Computed values

Task: estimate the HSE06-D3(BJ)//r2SCAN+rVV10 result for tricarbonyl(trimethylenemethane)ruthenium adsorbed on a full inhibitor layer of acetic acid (bound by AcOH + NH2* → C2H3O2* + NH3; 4.3 per nm²) on amorphous Si3N4 with 4.3 NH2 and 4.3 NH per nm² (1.16 nm² cell) (remark: not checked against measurements; one patch of a glass that a learned potential made; the slab has a lower form).
Answer: adsorption energy for molecular (undissociated) adsorption, negative if favorable -0.67 eV

Q: What does CCSD(T)//ωB97X-D3(BJ) give for gaseous P(vinyl) (name: vinylphosphorus) (remark: not checked against measurements)?
A: The vertical ionization potential is 9.68 eV, the adiabatic IP (cation undergoes rearrangement) is 8.85 eV, the electron affinity (adiabatic, anion rearranged) is 0.72 eV and the vertical photodetachment energy of the anion in its rearranged form is 1.09 eV.

Task: estimate the a collision-limit estimate on PBE0-D3(BJ) result for the gas-phase reaction MoFCl5 → MoCl5 + F (remark: not checked against measurements).
Answer: upper-limit estimate of log10(k_∞ / s⁻¹) at T = 200 °C -11.6, upper-limit estimate of log10(k_∞ / s⁻¹) at T = 300 °C -6.5 and upper-limit estimate of log10(k_∞ / s⁻¹) at T = 400 °C -3.0

Task: estimate the r2SCAN+rVV10 result for the reaction MoCl5 → MoCl4* + Cl* at a full inhibitor layer of 1-hexene (bound by BuCHCH2 → C6H11* + ½ H2; 3.4 per nm²), less one molecule per cell, on bare (110) face of tungsten (1.48 nm² cell) (remark: not checked against measurements; the inhibitors move aside, over an unknown barrier).
Answer: reaction energy from the separated reactants to the adsorbed products -2.76 eV

Q: What does HSE06 hybrid DFT give for Gd-doped wurtzite Al0.67Sc0.33N with Gd on 8.33% of cation sites (stress-free, one quasi-random Al28Sc16Gd4N48 cell) (remark: the same calculation in r2SCAN+rVV10 missed its lab check)?
A: The k_t² is 20.5 %.

Q: What does PBEsol on r2SCAN geometries give for an interstitial Ca atom in amorphous SiOC with 9% C and no H (charge +2, Fermi level at mid-gap, mean over cells' lowest sites) (remark: not checked against measurements; the glass is a bond-switching model)?
A: The dissolution energy relative to bulk Ca is -1.99 eV and the incorporation energy relative to an isolated Ca atom is -4.09 eV.

Q: What does r2SCAN+rVV10//rev-vdW-DF2 give for SiHCl* dissociation to SiCl* and H* on Mo/Si-terminated t-MoSi2(110) (remark: the same calculation in rev-vdW-DF2 missed its lab check; the path may rise further; the barrier may be far too high, as the path may not begin at the reactant's lowest pose; only an estimate, as no saddle converged)?
A: The forward activation barrier from the adsorbed reactant is 0.61 eV.

Task: estimate the DFT (PBEsol) result for an isolated copper adatom at an A step on Cu(111) (remark: the same calculation in r2SCAN+rVV10 missed its lab check on barriers).
Answer: hop barrier on the terrace at the top of the step 0.064 eV, step-edge diffusion barrier (hopping along the step's foot) 0.355 eV, E_a for step descent by hopping (initial state at the upper step edge) 0.627 eV, Ehrlich-Schwoebel (ES) barrier, hopping mechanism, as descent saddle minus terrace saddle 0.552 eV, step-descent barrier by exchange, from the upper step edge 0.438 eV and ES barrier for descent by exchange, E_saddle(step) − E_saddle(terrace) 0.363 eV